Simulation summary

When a Si dangling bond (backed by three Si, a model of the Pb1 centre) near the interface of SiO2/Si(001) (0.6 Å into the Si from interface 2, total charge 0, reaction: Si-H + NH3 → Si-NH2 + H2) is calculated with r²SCAN+rVV10 (remark: one path at one site in one model; an end point may not be fully relaxed; not checked against measurements), the energy of the final state relative to the neutral passivated site alone and NH3 in the gas is -0.06 eV.